{"formula": "wurtzite GaN", "sg": "P63mc", "case": "cadmium atom occupying a gallium lattice site adjacent to a calcium atom occupying a gallium lattice site, net magnetization 0 μB (q = 0), 1 μB (q = -1)", "xc": "r²SCAN", "remark": "the spin is unsure; may be a broken-symmetry spin state; depends on the cell's size; such barriers missed their lab check, and real ones can be far lower", "classical thermal barrier for hole capture from the 1D configuration-coordinate model, starting charge state -1 [eV]": 0.00, "activation barrier for capture of a hole at charge -1, Marcus model [eV]": 0.00}
{"formula": "6-atom Mn cluster on the bare RuAl(110) surface", "case": "not reacted with the substrate", "xc": "RPBE", "remark": "the same calculation in r2SCAN+rVV10 missed its lab check", "heaped or upright minus flat-lying energy difference [eV]": 1.12}